First-principles data

DFT (PBE) run on Nb₃TiC₂N₂ (space group P6̄m2, #187) finished: bulk modulus B = 290 GPa
DFT (PBEsol) run on Hf2NbMo3N6 (space group P-62m) finished: bulk modulus B = 329 GPa
GFN1-xTB (tight binding) run on ZB indium(III) arsenide finished: bulk modulus B = 52 GPa; vs measured: bulk modulus 61 GPa
PET-OMAD-S (machine-learned potential) run on Al₄Ga₅InSb₁₀ (space group Pm, #6) finished: bulk modulus B = 47 GPa
PET-MAD-S 1.6+D3(BJ) (machine-learned potential) run on ordered Mg₀.₇₅Zn₀.₂₅F₂ (space group Immm, #71) finished: bulk modulus B = 109 GPa
EAM (force field) run on NiPt₂Fe (space group Pmmm, #47) finished: bulk modulus B = 212 GPa
EAM (force field) run on Pt₃FeNi₄ (space group I4/mmm, #139) finished: bulk modulus B = 202 GPa
MACE-MPA-0 (machine-learned potential) run on Ge₃Sn₂SiN₈ (space group Pm, #6) finished: bulk modulus B = 160 GPa
DFT (PBEsol) run on Al₄Ga₂P₃Sb₃ (space group Pm, #6) finished: bulk modulus B = 66 GPa
DFT (r2SCAN) run on Au (space group Fm-3m) finished: bulk modulus B = 155 GPa; vs measured: bulk modulus 167 GPa (fcc, 298 K)
PET-MAD-S 1.6 (machine-learned potential) run on In2CTe (space group R3m) finished: bulk modulus B = 56 GPa
GFN1-xTB (tight binding) run on WZrMo2Se8 (space group Pmm2) (remark: doubtful: it relaxed to a cell whose proportions differ from the given one's by over 8%) finished: bulk modulus B = 45 GPa